DFT results

| compound | symmetry | case | theory | DOS near EF (about ±0.2 eV) [states/eV per atom] |
|---|---|---|---|---|
| Nb3WSe8 | Cm, no. 8 | 2D sheet, 2 layers thick | r2SCAN | 0.501 |